Computed values

Crystal & Symmetry & Case & Method & Remark & Result \\
\hline
ZrO$_{2}$ in the tetragonal P42/nmc structure with Ca replacing 3.12% of the cations, charge-balanced by vacancies on 1.56% of the O sites & - & in-plane cell vectors of the polar phase's (001) plane scaled by 0% biaxial strain, own orientation of lowest energy, one special quasi-random Zr$_{31}$CaO$_{63}$ cell & r²SCAN+rVV10 & - & mean Born effective charge of Ca 2.54 e; mean Born effective charge of Zr 5.40 e; mean Born effective charge of O -2.70 e \\
alpha-Al2O3 & R-3c & vacancy of O next to a vacancy of O, in its lowest form at each charge & HSE06 & not checked against measurements & lowest principal value of the elastic dipole (positive if it expands the crystal) (charge +2, Fermi level at the valence band top) -4.8 eV; middle principal value of the elastic dipole (positive if it expands the crystal) (charge +2, Fermi level at the valence band top) 2.2 eV; highest principal value of the elastic dipole (positive if it expands the crystal) (charge +2, Fermi level at the valence band top) 16.7 eV \\
β-Si$_{3}$N$_{4}$(0001) (6.0 NH$_{2}$/nm², 6.0 NH/nm²) & - & Cl atom (in Cl5Si2; bonded to Si; one of 5 alike) of the adsorbed product of the step N-H* + Si2Cl6 → N-Si(SiCl3)Cl2* + HCl (SiCl3 = trichlorosilyl), adsorbate coverage of 0.67 per nm² & r²SCAN ΔSCF on r²SCAN+rVV10 geometries & not checked against measurements; the product may have lower forms & core-level Cl 2p3/2 binding-energy shift (relative to Cl bonded to Si in gaseous Si2Cl6) -1.73 eV; initial-state part of the Cl 2p3/2 shift (relative to Cl bonded to Si in gaseous Si2Cl6) -0.97 eV; final-state (screening) part of the Cl 2p3/2 shift (relative to Cl bonded to Si in gaseous Si2Cl6) -0.76 eV \\
ferroelectric orthorhombic HfO$_{2}$ & - & aluminum-on-hafnium substitution, charge 0, spin 1/2, about C1 symmetry, nucleus: Hf with 7 O at 2.04 to 2.27 Å, 3.69 Å from the atom with the most spin & DD-PBE0 on HSE06 geometries & a lower, rearranged state exists; the electron may be partly the host's own & net spin on the atom (in its Voronoi cell) -0.001 electrons \\